DFT results

formula  symmetry  case  theory  remark  result
SnMgGe₂O₆  R3  2D sheet, 1 layer  r²SCAN+SOC  doubtful  ionisation energy 6.20 eV
ordered Mn₂Ga₀.₅Al₂.₅(100) slab  C2/m  11.8 Å film  r²SCAN+rVV10  -  electronic density of states near the Fermi level (within about 0.2 eV) 0.523 states/eV per atom; near-E_F spin polarization -30.09 %; largest atomic spin magnetic moment 4.059 μB
At  Cmce  -  r²SCAN+D3(BJ)-ATM  -  cell volume per atom 45.9 Å^3/atom
seligmannite (PbCuAsS₃)  -  neutral interstitial H atom, 24-atom cell, from the pure elements  DFT-r2SCAN  -  formation enthalpy 0.84 eV
Ru₂NiCuLa₂Ge₄  C222  -  DFT-HSE06  -  K_0 116 GPa
Pt₅Ge  C2/m  -  DFT-PBEsol  -  electronic density of states near the Fermi level (within about 0.4 eV) 0.780 states/eV per atom; polycrystalline shear modulus in the Voigt-Reuss-Hill approximation 57.98 GPa; Hill Young's modulus E_H 161.5 GPa; ν_H 0.393; v_L (polycrystal) 4.129 km s⁻¹; polycrystalline shear wave velocity 1.735 km s⁻¹
chalcopyrite zinc tin antimonide  -  -  MACE-MPA-0 (machine-learned potential)  -  enthalpy of formation -0.06 eV/atom
iridium trioxide (IrO₃)  R3̄c  (112̄0) face, 7.2 Å film  vdW-DF2  -  vacuum work function 6.72 eV
ordered In₀.₅Ga₀.₅F₃  R3̄  substitutional Cd impurity at the In site, 1 in 4  DFT-HSE06  -  calculated largest gap near E_F 5.790 eV; calculated E_gap (HOMO-LUMO) 0.000 eV; total magnetic moment per cell 1 μB; largest atomic spin magnetic moment 0.177 μB
LaCo2Zn5  Immm  (010) surface, 7.2 Å film  r²SCAN+rVV10  -  calculated band gap E_g 0.00 eV
CaGeTe2  R-3m  As substituting for Te, 1 in 14  DFT-HSE06  -  calculated largest gap near E_F 1.984 eV; calculated E_gap (HOMO-LUMO) 0.000 eV
V₄N₂PAs  P6̄m2  substitutional C impurity at the N site, 1 in 8  DFT-r2SCAN  -  unit-cell parameter a 3.065 Å; c 11.10 Å; average of the 6 shortest interatomic distances from the doping site 2.048 Å; atomic volume change ΔΩ/Ω_0 0.129 %
CaGa4  I4/mmm  (100) surface, 8.6 Å film  DFT-PBEsol  -  vacuum work function 4.02 eV
BaCoGa6  P4/mmm  Ru substituting for Co, 1 in 4  WC  -  electronic density of states near the Fermi level (within about 0.4 eV) 0.492 states/eV per atom
TiAg₃F₇  R3m  substitutional vanadium impurity at the Ti site, 1 in 4  DFT-r2SCAN  -  unit-cell parameter a 7.190 Å; c 9.713 Å; average of the 7 shortest interatomic distances from the doping site 1.927 Å; atomic volume change ΔΩ/Ω_0 -0.296 %
Sn₃Ca₉O₂  P3̄m1  neutral Ca monovacancy (14-fold site), 28-atom cell, from the pure elements  DFT-r2SCAN  -  formation enthalpy 1.68 eV
LaIrAl2  R3m  (11-20) surface, 4.4 Å film  DFT-r2SCAN  -  vacuum work function 2.91 eV
YCaO₄(010) slab  Cm  5.6 Å film  DFT-HSE06  doubtful: it includes the strain energy of another functional's geometry  surface energy 0.81 J/m^2
Y₂La₄O₉  P1  substitutional F impurity at the O site (site 8 of 9), 1 in 18  DFT-HSE06  -  unit-cell parameter a 3.752 Å; lattice constant b 6.181 Å; c 10.31 Å; average of the 4 shortest interatomic distances from the doping site 2.496 Å; atomic volume change ΔΩ/Ω_0 1.888 %
stannite-type SnCdCu₂Te₄  -  substitutional Ta impurity at the Cd site, 1 in 4  DFT-r2SCAN  -  calculated E_gap (HOMO-LUMO) 0.000 eV
In₈ZnAg₃  Pm3̄m  -  DFT-r2SCAN  -  unit-cell parameter a 6.578 Å; density ρ 7.628 g/cc; mean nearest-neighbor separation 2.833 Å; closest atom–atom distance 2.825 Å
TiK₂Br₄I₂  C2/m  substitutional Nb impurity at the Ti site, 1 in 4  DFT-HSE06  doubtful  calculated largest gap near E_F 1.507 eV
TiZr₂GeO₈(010) slab  Imm2  9.9 Å film  DFT (LDA)  -  ionisation energy 7.43 eV
BiInAu  C2/m  -  DFT-r2SCAN  -  elastic Debye temperature θ_D 113.2 K
MnW₂Ti(100) slab  P4/nmm  8.6 Å film  v2-sregTM  -  vacuum work function 4.77 eV
MnTi₂F₉  P3̄m1  -  DFT-r2SCAN  -  calculated largest gap near E_F 2.350 eV; calculated E_gap (HOMO-LUMO) 0.000 eV
Na₂H₄AlO₄Cl  P4/nmm  neutral Al monovacancy, 48-atom cell, from the pure elements  DFT (LDA)  doubtful: it includes the strain energy of another functional's geometry  formation enthalpy 9.04 eV
Nb4SbSe8  F-43m  (001) surface, 5.3 Å film  DFT-HSE06  doubtful: it includes the strain energy of another functional's geometry  surface energy 0.26 J/m^2
AlZn₂AgAu₄  R3̄m  neutral Zn antisite on the Ag site, 32-atom cell, from the pure elements  DFT-r2SCAN  -  formation enthalpy -0.22 eV
NiMgO₃(100) slab  Pnma  7.7 Å film  DFT-HSE06  -  calculated band gap E_g 1.11 eV
AgAuTa(110) slab  P4/nmm  4.0 Å film  HISS  -  electronic density of states near the Fermi level (within about 0.2 eV) 0.431 states/eV per atom
TiCoSi  P-62m  Cd substituting for Ti, 1 in 9  MACE-MPA-0 (machine-learned potential)  -  ΔE_sub 2.75 eV